Relaxed structures from a DFT study of interstitial B in Ga7AlAs8 (F-43m)

They can include metastable forms and reference structures, such as a clean host or a free molecule. Learned potentials proposed many of the starting structures, and made any amorphous part.

A periodic cell (Al4As32BGa28, charge +2, atomic moments summing to 0.6 μB), relaxed in r2SCAN with forces of up to 0.19 eV/Å left:
65
Lattice="0 11.3396 0 -11.3396 0 0 0 0 11.3396" pbc="T T T"
As -7.1 1.418 1.402
As -9.897 4.302 1.364
As -7.081 7.102 1.409
As -1.397 7.147 1.366
As -4.265 9.938 1.402
As -9.932 9.956 1.398
As -1.549 1.565 1.509
As -4.16 4.158 1.5
B -2.491 3.228 2.512
Ga -8.502 0.004 2.826
Ga -11.151 2.842 2.824
Ga -8.491 5.682 2.818
Ga -2.851 5.875 2.816
Ga -5.684 8.539 2.825
Ga -0.005 8.552 2.816
Ga -5.728 2.78 2.883
Ga -2.906 11.319 2.882
As -1.52 4.164 4.141
As -7.101 4.264 4.243
As -9.922 7.117 4.2
As -7.113 9.921 4.244
As -1.429 9.932 4.242
As -9.908 1.381 4.281
As -4.333 1.363 4.299
As -4.312 7.124 4.277
Ga -8.505 2.838 5.656
Ga -2.914 2.776 5.692
Al -5.701 5.666 5.671
Ga -11.281 5.754 5.675
Ga -8.519 8.511 5.667
Ga -2.849 8.526 5.653
Ga -5.737 11.304 5.713
Al -0.026 11.329 5.671
As -7.123 1.43 7.093
As -1.424 1.425 7.066
As -9.928 4.261 7.056
As -4.269 4.263 7.069
As -7.098 7.097 7.076
As -1.43 7.106 7.059
As -9.934 9.93 7.077
As -4.265 9.916 7.082
Ga -2.851 0.008 8.463
Ga -5.685 2.842 8.472
Ga -0.007 2.848 8.459
Ga -8.511 5.692 8.493
Ga -2.845 5.684 8.456
Ga -11.335 8.518 8.497
Ga -5.688 8.51 8.495
Ga -8.524 11.338 8.501
As -4.312 1.378 9.866
As -9.927 1.463 9.897
As -7.084 4.254 9.911
As -1.405 4.29 9.859
As -9.935 7.092 9.913
As -4.228 7.108 9.896
As -7.097 9.929 9.909
As -1.432 9.961 9.902
Ga -2.87 2.843 11.126
Ga -11.311 0.018 11.28
Ga -8.495 2.842 11.324
Ga -5.691 5.74 11.27
Al -0.019 5.685 11.314
Ga -8.514 8.514 11.312
Ga -2.845 8.552 11.314
Al -5.697 11.334 11.337

A periodic cell (Al4As32BGa28, atomic moments summing to 0.5 μB), relaxed in r2SCAN with forces of up to 0.27 eV/Å left:
65
Lattice="0 11.3396 0 -11.3396 0 0 0 0 11.3396" pbc="T T T"
Ga -5.654 5.678 0.025
Ga -8.467 8.519 0.003
Ga -2.832 8.511 0.002
Al -11.323 5.734 0.106
As -10.307 3.463 0.711
As -1.449 1.369 1.436
As -4.21 4.275 1.42
As -7.07 7.105 1.434
As -9.902 9.934 1.421
As -4.24 9.909 1.418
As -6.975 1.363 1.46
As -1.413 7.158 1.454
B -9.96 4.977 1.787
Ga -5.628 2.891 2.846
Ga -2.823 5.724 2.837
Ga -5.653 8.511 2.839
Ga -8.481 11.337 2.839
Ga -2.855 11.333 2.84
Ga -0.028 2.809 2.879
Ga -8.533 5.812 2.933
Ga -11.319 8.56 2.88
As -7.082 4.298 4.238
As -1.368 4.319 4.247
As -9.883 1.437 4.257
As -4.225 1.451 4.26
As -4.249 7.099 4.273
As -7.052 9.937 4.27
As -1.413 9.966 4.269
As -9.886 7.218 4.352
Al -11.316 0.025 5.678
Ga -5.623 0.018 5.671
Ga -8.45 2.856 5.662
Ga -2.778 2.851 5.665
Ga -11.29 5.733 5.69
Al -5.664 5.673 5.676
Ga -2.807 8.516 5.669
Ga -8.45 8.55 5.732
As -7.049 1.421 7.08
As -1.372 1.45 7.098
As -9.887 4.27 7.075
As -4.228 4.259 7.06
As -7.056 7.085 7.116
As -1.413 7.098 7.105
As -9.912 9.922 7.085
As -4.221 9.93 7.09
Ga -8.454 11.278 8.435
Ga -2.799 0.019 8.495
Ga -5.608 2.829 8.491
Ga -11.3 2.884 8.515
Ga -8.498 5.673 8.521
Ga -2.834 5.662 8.502
Ga -11.321 8.501 8.521
Ga -5.631 8.508 8.511
As -9.871 1.31 9.798
As -4.211 1.419 9.931
As -7.035 4.249 9.909
As -1.397 4.322 9.933
As -4.239 7.083 9.923
As -7.049 9.923 9.917
As -1.412 9.923 9.923
As -9.901 7.085 9.962
Ga -8.253 2.552 11.156
Ga -2.788 2.853 11.334
Ga -11.317 11.334 11.327
Al -5.611 11.315 11.332

A periodic cell (Al4As32BGa28, atomic moments summing to 0.6 μB), relaxed in r2SCAN with forces of up to 0.16 eV/Å left:
65
Lattice="0 11.3396 0 -11.3396 0 0 0 0 11.3396" pbc="T T T"
Ga -5.793 5.634 0.019
Ga -2.803 8.456 0.058
Ga -8.443 2.912 0.657
As -1.286 6.958 1.239
As -1.427 1.463 1.42
As -4.286 4.271 1.401
As -7.141 7.11 1.441
As -4.25 9.92 1.421
As -9.945 9.974 1.396
As -6.977 1.312 1.551
As -9.976 4.37 1.781
Ga -2.806 5.773 2.737
Ga -0.078 8.469 2.727
Ga -2.834 0.007 2.826
Ga -5.674 8.513 2.836
Ga -5.622 2.861 2.886
Ga -8.555 11.318 2.896
Ga -0.096 2.822 2.968
Ga -8.481 5.803 3.026
As -4.256 7.091 4.235
As -1.433 9.894 4.208
As -9.961 1.402 4.303
As -4.25 1.414 4.262
As -7.071 4.265 4.291
As -1.527 4.296 4.273
As -9.982 7.198 4.309
As -7.102 9.919 4.264
Ga -0.064 5.705 5.646
Ga -8.537 2.86 5.667
Ga -2.909 2.858 5.684
Al -5.638 5.673 5.67
Ga -2.854 8.514 5.655
Ga -8.545 8.575 5.707
Ga -5.676 11.338 5.658
Al -0.03 11.277 5.653
As -7.104 1.412 7.048
As -1.508 1.352 6.978
As -9.974 4.296 7.031
As -7.057 7.137 7.011
As -4.295 4.262 7.145
As -1.471 7.098 7.109
As -9.961 9.935 7.143
As -4.27 9.921 7.084
Ga -0.151 2.824 8.314
Ga -8.535 5.792 8.388
Ga -8.489 0.008 8.481
Ga -2.862 -0.001 8.499
Ga -5.716 2.789 8.505
Ga -2.878 5.692 8.548
Ga -5.686 8.513 8.5
Ga -0.052 8.5 8.534
As -9.92 1.551 9.733
As -7.271 4.18 9.841
As -4.272 1.415 9.924
As -1.448 4.199 9.859
As -9.928 7.091 9.914
As -7.107 9.927 9.92
As -1.432 9.963 9.932
As -4.33 7.078 9.953
B -9.264 3.458 10.133
Al -10.686 4.96 10.847
Ga -11.315 0.112 11.3
Ga -2.86 2.854 11.329
Ga -8.543 8.524 11.338
Al -5.651 11.302 11.312

A periodic cell (Al4As32BGa28, charge -1), relaxed in r2SCAN with forces of up to 0.15 eV/Å left:
65
Lattice="0 11.3396 0 -11.3396 0 0 0 0 11.3396" pbc="T T T"
Ga -8.506 2.819 0.008
Ga -5.673 5.679 0.002
Al -0.009 5.657 0.025
Ga -2.846 8.485 -0.001
Ga -11.336 11.307 0.025
Al -5.699 11.293 0.016
Ga -2.835 2.812 0.067
As -7.101 1.398 1.415
As -9.928 4.234 1.427
As -4.255 4.267 1.384
As -7.102 7.076 1.432
As -1.411 7.088 1.418
As -9.92 9.882 1.429
As -4.248 9.909 1.431
As -1.43 1.358 1.457
Ga -11.337 2.792 2.842
Ga -5.693 2.884 2.765
Ga -2.828 5.626 2.786
Ga -8.521 5.659 2.85
Ga -5.663 8.488 2.843
Ga -8.518 11.32 2.844
Ga -0.055 8.519 2.889
Ga -2.842 11.286 2.911
As -4.288 1.516 4.153
As -7.131 4.205 4.246
As -1.41 4.235 4.241
As -4.309 6.933 4.171
As -9.973 1.348 4.283
As -9.924 7.093 4.254
As -7.076 9.926 4.281
As -1.535 9.79 4.378
Ga -5.791 0.216 5.616
Ga -8.57 2.804 5.669
Ga -2.828 2.826 5.676
Ga -11.295 5.62 5.66
Al -5.722 5.608 5.667
Ga -8.502 8.489 5.687
Al -0.096 11.289 5.703
Ga -2.97 8.14 5.774
As -3.695 10.902 6.57
As -7.175 1.46 7.135
As -4.254 4.24 7.099
As -9.888 4.264 7.092
As -7.105 7.049 7.087
As -1.344 6.954 7.12
B -4.233 9.108 7.052
As -9.942 9.909 7.091
As -1.306 1.527 7.151
Ga -5.578 8.455 8.409
Ga -5.679 2.843 8.517
Ga -8.505 5.679 8.508
Ga -0.008 8.484 8.503
Ga -8.508 11.288 8.539
Ga -11.257 2.89 8.55
Ga -2.816 5.618 8.556
Ga -2.773 0.232 8.659
As -9.911 1.39 9.949
As -7.099 4.26 9.938
As -4.252 7.049 9.938
As -9.935 7.07 9.939
As -7.039 9.868 9.884
As -1.434 9.925 9.922
As -4.307 1.468 10.027
As -1.407 4.213 9.98
Ga -8.493 8.493 11.326

A periodic cell (Al4As32BGa28, charge -1), relaxed in r2SCAN with forces of up to 0.19 eV/Å left:
65
Lattice="0 11.3396 0 -11.3396 0 0 0 0 11.3396" pbc="T T T"
Ga -11.239 0.099 0.026
Ga -2.837 2.81 0.024
Al -0.003 5.636 0.029
Ga -8.518 8.498 0.022
Ga -2.827 8.503 0.008
Al -5.692 11.328 0.03
Ga -8.625 2.702 0.345
As -4.25 4.252 1.423
As -7.084 7.08 1.426
As -1.422 7.072 1.423
As -9.919 9.911 1.448
As -4.258 9.908 1.423
As -1.421 1.413 1.451
As -7.01 1.368 1.56
As -9.963 4.316 1.556
Ga -2.847 5.665 2.847
Ga -5.666 8.481 2.845
Ga -0.001 8.507 2.821
Ga -2.825 11.33 2.822
Ga -5.622 2.835 2.884
Ga -0.04 2.836 2.901
Ga -8.5 5.702 2.884
Ga -8.495 11.287 2.9
As -4.204 1.411 4.236
As -9.921 7.126 4.235
As -1.429 9.902 4.248
As -9.935 1.394 4.287
As -7.077 4.252 4.267
As -1.464 4.258 4.301
As -4.268 7.062 4.285
As -7.073 9.862 4.298
Ga -0.027 5.747 5.615
Ga -5.578 11.295 5.609
Ga -8.502 2.827 5.686
Ga -2.896 2.831 5.703
Al -5.679 5.647 5.715
Ga -8.501 8.434 5.702
Ga -2.838 8.49 5.685
Al -0.018 11.309 5.674
As -6.972 1.354 6.98
As -1.511 1.356 7.042
As -9.969 4.354 6.987
As -9.97 9.819 7.046
As -1.434 7.081 7.11
As -4.25 9.888 7.11
As -4.293 4.227 7.155
As -7.1 7.034 7.151
Ga -0.133 2.876 8.289
Ga -8.442 11.192 8.289
Ga -2.842 5.651 8.535
Ga -5.673 8.474 8.537
Ga -5.734 2.792 8.56
Ga -8.53 5.597 8.564
Ga -0.029 8.481 8.558
Ga -2.845 11.294 8.554
As -9.337 1.988 8.915
As -1.409 4.209 9.924
As -7.109 9.918 9.922
As -4.267 1.388 9.955
As -7.206 4.119 10.047
As -9.938 7.061 9.959
As -4.258 7.062 9.958
As -1.373 9.954 9.981
B -9.883 1.444 10.685
Ga -5.725 5.61 11.334

A periodic cell (Al4As32BGa28, atomic moments summing to 0.6 μB), relaxed in r2SCAN with forces of up to 0.56 eV/Å left:
65
Lattice="0 11.3396 0 -11.3396 0 0 0 0 11.3396" pbc="T T T"
Ga -8.506 2.812 0.004
Ga -5.688 5.647 0.025
Al -0.006 5.655 0.034
Ga -2.843 8.485 0.004
Ga -11.325 11.33 0.017
Al -5.691 11.284 0.002
Ga -2.832 2.825 0.057
As -7.088 1.399 1.407
As -1.421 1.377 1.446
As -9.916 4.234 1.426
As -4.248 4.269 1.408
As -7.099 7.085 1.425
As -1.414 7.09 1.425
As -9.924 9.898 1.429
As -4.253 9.906 1.423
Ga -11.335 2.812 2.836
Ga -5.695 2.885 2.764
Ga -8.513 5.666 2.838
Ga -2.828 5.656 2.823
Ga -5.665 8.492 2.834
Ga -8.519 11.336 2.83
Ga -0.029 8.517 2.87
Ga -2.84 11.3 2.872
As -4.266 1.526 4.139
As -7.124 4.217 4.24
As -1.403 4.249 4.247
As -4.311 6.991 4.22
As -9.958 1.371 4.267
As -9.927 7.085 4.251
As -1.508 9.833 4.346
As -7.098 9.908 4.255
Ga -5.81 0.219 5.501
Ga -8.552 2.816 5.665
Ga -2.824 2.847 5.667
Al -5.714 5.605 5.671
Ga -11.325 5.654 5.671
Ga -8.508 8.477 5.684
Al -0.045 11.297 5.691
Ga -2.942 8.267 5.764
As -3.781 10.787 6.639
As -7.137 1.438 7.116
As -1.295 1.531 7.115
As -4.249 4.241 7.095
As -9.906 4.263 7.086
As -7.148 6.999 7.081
As -1.385 7.006 7.143
As -9.924 9.908 7.089
B -4.36 9.075 7.193
Ga -5.667 2.837 8.509
Ga -11.265 2.891 8.541
Ga -8.529 5.652 8.524
Ga -5.664 8.304 8.496
Ga -11.328 8.494 8.508
Ga -8.493 11.284 8.523
Ga -2.827 5.613 8.557
Ga -2.668 0.245 8.669
As -9.906 1.397 9.924
As -7.097 4.237 9.932
As -9.941 7.066 9.945
As -7.045 9.847 9.887
As -1.416 9.916 9.933
As -4.287 1.445 9.997
As -1.403 4.22 9.971
As -4.246 7.003 9.989
Ga -8.503 8.495 11.329

A periodic cell (Al8As64BGa56, charge +1), relaxed in r2SCAN with forces of up to 0.12 eV/Å left:
129
Lattice="-11.3396 0 11.3396 0 11.3396 11.3396 -11.3396 11.3396 0" pbc="T T T"
Ga -11.336 11.341 0.004
As -1.42 1.413 1.423
As -4.243 4.254 1.425
As -7.064 7.107 1.437
As -9.914 9.93 1.425
Ga -8.499 11.343 2.844
Ga -11.343 14.167 2.844
Ga -5.653 2.849 2.861
Ga -8.482 5.687 2.858
Ga -11.322 8.522 2.859
As -4.229 1.414 4.282
As -1.435 4.215 4.281
As -7.063 4.269 4.278
As -9.903 7.108 4.276
As -4.234 7.096 4.272
As -12.759 9.942 4.282
As -7.075 9.939 4.268
As -9.963 12.737 4.286
Ga -8.477 2.849 5.69
Ga -11.321 5.69 5.689
Al -5.652 5.687 5.689
Ga -0.019 5.657 5.671
Ga -8.482 8.517 5.692
Ga -8.516 14.154 5.67
Al -11.374 11.342 5.77
Ga -14.165 14.14 5.777
As -7.056 1.413 7.115
As -9.917 4.254 7.097
As -4.23 4.283 7.116
As -12.758 7.108 7.109
As -7.071 7.095 7.108
As -1.403 7.094 7.096
As -9.893 9.945 7.109
As -4.245 9.93 7.098
As -7.079 12.77 7.096
As -9.957 15.558 7.078
As -12.775 12.73 7.328
Ga -14.974 10.554 7.734
Ga -11.34 2.834 8.508
Ga -8.503 5.678 8.508
Ga -5.658 8.518 8.521
Ga -11.373 8.606 8.511
Ga -8.479 11.361 8.532
Ga -16.905 14.141 8.523
Ga -8.58 16.939 8.528
Ga -14.148 17.032 8.534
Ga -11.329 19.849 8.518
Ga -11.302 14.212 8.581
B -13.845 11.686 8.851
As -9.917 1.415 9.923
As -7.063 4.218 9.909
As -12.757 4.255 9.923
As -15.571 7.109 9.921
As -9.96 7.118 9.91
As -4.247 7.094 9.939
As -18.394 9.944 9.919
As -7.077 9.93 9.941
As -1.413 9.929 9.928
As -12.78 10.159 9.908
As -15.353 12.736 9.918
As -4.25 12.759 9.93
As -7.068 15.614 9.933
As -9.899 18.449 9.938
As -9.865 12.797 9.965
As -12.714 15.649 9.967
Ga -14.171 2.834 11.34
Al -11.347 5.68 11.334
Ga -5.671 5.658 11.325
Ga -8.516 8.506 11.323
Ga -14.172 8.604 11.312
Al -16.912 11.345 11.311
Ga -19.838 14.169 11.341
Ga -16.991 5.689 11.359
Ga -19.816 8.524 11.356
Al -5.663 11.349 11.351
Ga -11.299 11.415 11.383
Ga -14.099 14.22 11.386
Ga -8.454 14.21 11.381
Al -11.301 17.059 11.378
Ga -14.163 19.85 11.35
As -9.937 4.246 12.747
As -12.771 7.115 12.721
As -7.109 7.065 12.729
As -9.957 9.91 12.727
As -18.398 12.737 12.721
As -15.605 15.56 12.73
As -15.575 9.945 12.791
As -4.253 9.921 12.759
As -12.715 12.799 12.817
As -7.064 12.764 12.781
As -9.897 15.619 12.783
As -12.743 18.447 12.779
Ga -5.687 8.484 14.129
Ga -8.575 11.361 14.106
Ga -14.152 16.941 14.102
Ga -14.173 5.677 14.18
Ga -8.519 5.653 14.161
Ga -16.991 8.517 14.201
Ga -11.36 8.504 14.167
Ga -14.149 11.362 14.201
Ga -17.014 14.155 14.167
Ga -11.297 14.211 14.226
Ga -14.179 22.671 14.174
As -7.21 9.896 15.471
As -15.616 18.299 15.469
As -9.953 7.063 15.572
As -12.74 9.931 15.606
As -15.585 12.77 15.602
As -9.898 12.766 15.618
As -18.45 15.564 15.574
As -12.746 15.614 15.613
Ga -5.85 11.388 16.83
Ga -14.121 19.654 16.825
Ga -14.159 8.518 17.024
Ga -8.552 8.483 16.993
Al -11.326 11.349 17.018
Ga -16.996 11.353 17.025
Ga -14.165 14.184 17.019
Al -17.03 16.964 16.989
As -16.24 20.602 17.775
As -9.92 9.92 18.429
As -12.75 12.759 18.427
As -15.595 15.598 18.426
As -18.554 18.296 18.402
Ga -14.177 17.002 19.843
Ga -19.845 22.672 19.842
Ga -14.168 11.349 19.85
Ga -17.001 14.184 19.856
Ga -17.196 19.651 19.894

A periodic cell (Al8As64BGa56, charge -1), relaxed in r2SCAN:
129
Lattice="-11.3396 0 11.3396 0 11.3396 11.3396 -11.3396 11.3396 0" pbc="T T T"
Ga -5.683 5.688 0.017
As -1.415 1.422 1.416
As -4.267 4.248 1.414
As -7.098 7.105 1.439
As -9.917 9.944 1.42
Ga -8.511 5.665 2.845
Ga -11.333 8.517 2.83
Ga -5.657 8.511 2.855
Ga -8.481 11.337 2.854
As -1.412 4.241 4.247
As -4.296 6.947 4.155
As -4.256 1.419 4.253
As -7.118 4.215 4.254
As -9.913 7.11 4.256
As -12.755 9.927 4.255
As -7.05 9.949 4.301
As -9.915 12.756 4.258
Al -5.703 5.633 5.657
Ga -11.331 5.688 5.667
Ga -14.175 8.508 5.673
Ga -8.483 8.506 5.692
Al -11.332 11.339 5.674
Ga -14.176 14.177 5.677
Ga -2.963 8.167 5.761
B -4.229 9.11 7.044
As -7.095 1.418 7.094
As -9.883 4.301 7.08
As -4.253 4.258 7.091
As -1.343 6.972 7.115
As -12.758 7.091 7.096
As -7.09 7.059 7.085
As -15.596 9.926 7.094
As -9.92 9.924 7.095
As -12.75 12.754 7.088
As -7.169 12.827 7.144
As -9.916 15.588 7.1
Ga -5.575 8.472 8.404
Ga -5.668 2.84 8.508
Ga -11.267 2.936 8.524
Ga -14.178 5.672 8.518
Ga -8.488 5.689 8.504
Ga -17.022 8.512 8.514
Ga -11.335 8.507 8.516
Ga -0.031 8.521 8.492
Ga -14.174 11.345 8.514
Ga -8.506 11.317 8.54
Ga -11.333 14.164 8.516
Ga -14.154 16.974 8.543
Ga -8.525 17.034 8.519
As -9.923 1.436 9.928
As -12.743 4.282 9.946
As -7.089 4.256 9.929
As -15.599 7.095 9.932
As -9.911 7.092 9.929
As -4.249 7.067 9.925
As -18.439 9.93 9.933
As -12.759 9.926 9.934
As -7.027 9.887 9.871
As -1.462 9.964 9.899
As -9.926 12.746 9.943
As -15.6 12.754 9.934
As -7.11 15.62 9.942
As -9.953 18.45 9.93
As -4.314 12.843 10.029
As -12.745 15.558 9.957
Ga -5.662 5.687 11.326
Ga -8.48 8.533 11.317
Ga -2.852 8.512 11.323
Al -5.699 11.319 11.348
Ga -19.842 14.173 11.348
Al -11.347 17.014 11.349
Ga -8.516 19.845 11.347
Ga -14.169 2.873 11.37
Al -11.332 5.695 11.354
Ga -14.178 8.506 11.357
Al -17.015 11.34 11.354
Ga -11.345 11.34 11.369
Ga -14.169 14.148 11.367
Ga -8.516 14.18 11.354
As -7.089 7.093 12.747
As -15.577 15.636 12.722
As -12.756 18.452 12.749
As -9.919 4.261 12.759
As -12.746 7.096 12.761
As -15.595 9.93 12.77
As -9.926 9.906 12.762
As -4.26 9.922 12.761
As -12.777 12.723 12.803
As -7.108 12.741 12.761
As -18.423 12.769 12.762
As -9.938 15.596 12.768
Ga -14.158 5.631 14.122
Ga -17.02 14.265 14.108
Ga -8.514 5.693 14.176
Ga -5.679 8.507 14.178
Ga -11.395 8.555 14.219
Ga -8.539 11.344 14.185
Ga -2.837 11.341 14.173
Ga -22.668 14.17 14.174
Ga -11.35 14.167 14.187
Ga -5.687 14.163 14.168
Ga -14.167 17.031 14.169
Ga -14.192 11.308 14.256
As -15.627 12.884 15.497
As -9.935 7.101 15.583
As -7.101 9.928 15.595
As -9.98 12.719 15.62
As -18.438 15.617 15.587
As -12.756 15.614 15.594
As -15.597 18.431 15.597
As -12.877 9.816 15.709
Ga -8.525 8.51 17.016
Al -11.439 11.313 17.034
Ga -5.678 11.341 17.012
Ga -17.107 11.584 16.974
Ga -8.539 14.145 17.006
Ga -19.863 14.204 17.008
Ga -14.17 14.188 17.015
Ga -22.635 16.975 16.997
Al -17.019 17.019 17.015
As -15.009 10.898 17.887
As -9.948 9.935 18.425
As -15.599 15.606 18.432
As -18.437 18.435 18.432
As -12.649 12.894 18.475
Ga -8.521 11.341 19.847
Ga -17.023 14.212 19.863
Ga -14.132 11.619 19.975
Ga -11.349 11.34 22.667

A periodic cell (Al4As32BGa28, charge +1), relaxed in r2SCAN with forces of up to 0.18 eV/Å left:
65
Lattice="0 11.3396 0 -11.3396 0 0 0 0 11.3396" pbc="T T T"
Ga -8.625 2.713 0.002
Ga -2.822 2.831 0.002
Ga -5.682 5.659 0.004
Ga -8.512 8.521 0.001
Al -5.668 11.337 -0.001
Ga -0.009 0.006 0.896
As -7.099 1.4 1.411
As -9.937 4.24 1.409
As -4.249 4.255 1.414
As -7.086 7.093 1.413
As -1.39 7.124 1.397
As -4.211 9.947 1.395
As -1.539 1.581 1.727
As -9.768 9.81 1.717
Ga -5.686 2.843 2.815
Ga -8.495 5.654 2.814
Ga -2.835 5.713 2.804
Ga -5.624 8.503 2.802
Ga -8.392 0.034 2.972
Ga -11.301 2.948 2.972
Ga -0.019 8.421 2.952
Ga -2.919 11.314 2.956
As -7.082 4.257 4.245
As -4.262 7.076 4.248
As -9.903 1.435 4.294
As -4.328 1.426 4.29
As -1.438 4.337 4.286
As -9.91 7.011 4.29
As -7 9.898 4.284
As -1.431 9.904 4.293
Ga -2.884 2.885 5.623
Ga -8.451 8.454 5.623
Ga -8.485 2.853 5.682
Al -5.674 5.665 5.674
Ga -0.007 5.665 5.716
Ga -2.856 8.482 5.675
Al -11.338 11.337 5.655
Ga -5.673 11.33 5.716
As -1.45 1.456 6.985
As -9.881 9.886 6.986
As -7.065 1.438 7.091
As -9.901 4.271 7.092
As -4.269 4.261 7.104
As -7.077 7.069 7.105
As -1.44 7.058 7.082
As -4.279 9.899 7.084
Ga -2.9 0.076 8.365
Ga -0.068 2.884 8.387
Ga -11.263 8.435 8.363
Ga -8.45 11.27 8.385
Ga -5.67 2.843 8.537
Ga -8.495 5.668 8.536
Ga -2.848 5.664 8.525
Ga -5.674 8.49 8.525
As -1.355 9.98 9.612
As -10.023 1.31 9.701
As -4.239 1.406 9.929
As -1.409 4.244 9.924
As -9.932 7.1 9.928
As -4.226 7.112 9.942
As -7.094 9.93 9.923
As -7.144 4.195 9.96
B -0.042 11.296 10.279
Al -0.001 5.67 11.337
Ga -2.729 8.606 11.283

A periodic cell (Al8As64BGa56, charge +1), relaxed in r2SCAN:
129
Lattice="-11.3396 0 11.3396 0 11.3396 11.3396 -11.3396 11.3396 0" pbc="T T T"
Ga -5.672 5.669 0.006
Ga -11.353 11.357 0.879
As -4.246 4.243 1.414
As -7.102 7.097 1.408
As -1.564 1.563 1.728
As -9.795 9.793 1.707
Ga -11.364 8.42 2.974
Ga -14.263 11.31 2.981
Ga -8.418 11.361 2.974
Ga -11.312 14.264 2.983
As -7.082 4.26 4.24
As -4.264 7.078 4.242
As -4.304 1.44 4.319
As -1.443 4.302 4.321
As -9.898 7.037 4.318
As -12.768 9.908 4.32
As -7.038 9.895 4.319
As -9.907 12.768 4.317
Al -5.675 5.669 5.67
Ga -8.495 8.493 5.715
Al -11.336 11.338 5.706
Ga -14.186 14.183 5.717
Ga -8.482 14.191 5.707
As -7.071 1.43 7.055
As -9.903 4.261 7.056
As -4.273 4.269 7.111
As -12.757 7.069 7.106
As -7.072 7.069 7.112
As -1.437 7.066 7.056
As -15.604 9.919 7.105
As -9.92 9.918 7.106
As -4.268 9.9 7.056
As -12.758 12.755 7.101
As -7.07 12.758 7.109
As -9.919 15.601 7.105
Ga -8.506 5.659 8.517
Ga -11.338 8.495 8.513
Ga -5.662 8.501 8.518
Ga -14.179 11.338 8.512
Ga -8.498 11.337 8.513
Ga -17.018 14.171 8.516
Ga -11.341 14.176 8.512
Ga -14.176 17.013 8.518
As -10.002 1.327 9.64
As -1.335 9.991 9.642
As -12.744 4.226 9.904
As -7.139 4.198 9.937
As -15.599 7.077 9.921
As -9.926 7.073 9.927
As -4.206 7.131 9.941
As -18.448 9.931 9.901
As -12.758 9.918 9.92
As -7.078 9.923 9.924
As -4.225 12.741 9.905
As -15.602 12.752 9.925
As -9.92 12.758 9.92
As -12.754 15.599 9.924
As -7.08 15.596 9.92
As -9.934 18.446 9.902
Ga -8.619 2.718 11.313
Al -11.346 5.654 11.329
Ga -5.67 5.661 11.323
Ga -14.177 8.499 11.329
Ga -8.503 8.501 11.327
Ga -2.725 8.612 11.315
Al -17.022 11.331 11.326
Ga -11.339 11.338 11.33
Al -5.655 11.341 11.326
Ga -14.174 14.171 11.328
Ga -8.5 14.175 11.33
Al -11.335 17.021 11.326
As -9.954 4.213 12.746
As -12.763 7.071 12.737
As -7.083 7.079 12.736
As -15.606 9.913 12.736
As -9.92 9.918 12.741
As -4.215 9.951 12.746
As -18.463 12.722 12.744
As -12.758 12.755 12.742
As -7.072 12.757 12.735
As -15.593 15.591 12.741
As -9.918 15.603 12.734
As -12.725 18.462 12.745
Ga -11.341 8.49 14.144
Ga -14.186 11.333 14.144
Ga -8.494 11.339 14.144
Ga -17.04 14.178 14.137
Ga -11.337 14.183 14.144
Ga -19.836 16.975 14.136
Ga -14.178 17.036 14.137
Ga -16.978 19.833 14.135
Ga -14.175 5.672 14.17
Ga -17.009 8.503 14.167
Ga -5.676 14.172 14.169
Ga -8.508 17.005 14.166
As -9.924 7.053 15.544
As -7.058 9.919 15.542
As -15.621 12.752 15.545
As -12.755 15.616 15.547
As -12.767 9.909 15.551
As -9.916 12.762 15.553
As -18.429 15.586 15.584
As -15.585 18.428 15.582
Ga -8.466 8.462 16.915
Al -11.341 11.335 16.93
Ga -14.214 14.209 16.919
Ga -14.175 8.5 16.975
Ga -16.994 11.356 17.021
Ga -8.504 14.169 16.973
Ga -22.66 17.022 17.022
Al -17.007 17.009 16.988
Ga -11.356 16.99 17.02
Ga -14.192 19.821 17.047
Ga -17.025 22.657 17.019
As -9.893 9.891 18.287
As -12.785 12.781 18.29
As -15.594 15.593 18.403
As -18.424 18.421 18.401
Ga -11.268 8.451 19.686
Ga -8.455 11.264 19.688
Ga -14.22 11.405 19.691
Ga -11.411 14.217 19.692
Ga -16.99 14.185 19.846
Ga -19.831 17.02 19.842
Ga -14.186 16.991 19.844
Ga -17.022 19.829 19.842
B -11.348 11.336 21.608
Ga -14.161 14.161 22.669
Ga -19.864 19.862 22.662

A periodic cell (Al4As32BGa28, charge +1), relaxed in r2SCAN with forces of up to 0.17 eV/Å left:
65
Lattice="0 11.3396 0 -11.3396 0 0 0 0 11.3396" pbc="T T T"
Ga -11.295 0.092 0.101
Al -0.013 5.563 0.079
Ga -8.381 8.516 0.088
Ga -2.918 8.462 0.076
As -7.076 1.404 1.379
As -1.431 1.478 1.417
As -9.897 4.159 1.412
As -4.246 4.234 1.374
As -6.996 7.047 1.413
As -1.427 7.051 1.413
As -9.879 9.93 1.418
As -4.32 9.92 1.412
Ga -8.48 0.012 2.831
Ga -2.871 0.025 2.762
Ga -11.335 2.815 2.838
Ga -5.665 2.824 2.801
Ga -8.448 5.603 2.755
Ga -2.842 5.634 2.816
Ga -11.327 8.491 2.769
Ga -5.66 8.479 2.838
As -9.873 7.043 4.118
As -1.432 9.94 4.118
As -9.912 1.417 4.235
As -4.261 1.413 4.236
As -7.072 4.221 4.239
As -1.428 4.202 4.216
As -4.282 7.037 4.218
As -7.051 9.926 4.221
Al -0.056 0.014 5.537
Ga -11.261 5.594 5.489
Ga -8.438 8.425 5.517
Ga -2.893 8.558 5.479
Ga -8.493 2.816 5.659
Ga -2.839 2.813 5.661
Al -5.67 5.63 5.664
Ga -5.66 11.334 5.665
As -1.354 7.128 6.744
As -10.008 9.796 6.836
As -9.923 4.259 7.049
As -7.132 1.349 7.084
As -1.397 1.391 7.053
As -4.216 4.259 7.076
As -7.087 7.077 7.053
As -4.218 9.901 7.05
B -0.038 8.438 7.415
Ga -2.718 5.744 8.415
Ga -11.33 2.827 8.458
Ga -5.67 2.807 8.478
Ga -8.505 5.674 8.472
Ga -5.658 8.496 8.456
Ga -8.612 11.21 8.464
Ga -2.81 11.328 8.474
Ga -0.002 8.487 9.369
As -9.936 1.387 9.876
As -4.246 1.396 9.889
As -7.078 4.246 9.881
As -1.384 4.265 9.867
As -4.21 7.092 9.856
As -7.094 9.892 9.872
As -9.765 6.947 10.192
As -1.531 10.066 10.192
Ga -8.483 2.798 11.279
Ga -2.829 2.849 11.272
Ga -5.62 5.654 11.272
Al -5.688 11.329 11.287
